DFT results

crystal  space group  system  method  remark  defect formation energy [eV]
MgMnTeO6  P312  neutral Mn interstitial, 27-atom cell, from the pure elements  DFT-HSE06  not the ground state; doubtful: it includes the strain energy of another functional's geometry  1.6
Fe3GeTe2  P6_3/mmc, hexagonal  neutral tellurium vacancy (V_{Te}), 36-atom supercell, referenced to the pure elements  SevenNet-l3i5 (machine-learned potential)  doubtful: it includes the strain energy of another functional's geometry  1.8
Al2MgSe4  I-4, tetragonal  neutral aluminum self-interstitial (Al_{i}), 35-atom supercell, referenced to the pure elements  r2SCAN+rVV10  doubtful: it includes the strain energy of another functional's geometry  3.3
Mn3PtN  P-4m2  neutral O interstitial, 40-atom cell, from the pure elements  r2SCAN+rVV10  -  -0.7